Simulation summary

Compound; Space group; Case; Functional; Substitution energy E_sub [eV]
Ti5Sn3; P6_3/mcm, hexagonal; K substituting for Ti (15-fold site), 1 in 20; PBEsol; 2.9